Simulation summary

wurtzite-type ZnO with beryllium substituted on 8.33% of the cation sites ((0001) film, +3% biaxial strain, one Zn₄₄Be₄O₄₈ SQS) was studied in r2SCAN+rVV10, where its mean Born effective charge of Zn, ⊥ c equals 2.10 e, its mean Born effective charge of zinc parallel to the c axis equals 2.13 e, its mean Born effective charge of Be, ⊥ c equals 2.00 e, its mean Born effective charge of beryllium parallel to the c axis equals 1.96 e, its mean Born effective charge of O, ⊥ c equals -2.10 e and its mean Born effective charge of oxygen parallel to the c axis equals -2.11 e.